Computed values

We ran DFT (PBE) on cubic CeMg (Pm-3m) and found that its mean Fermi velocity is 0.961 10⁵ m/s.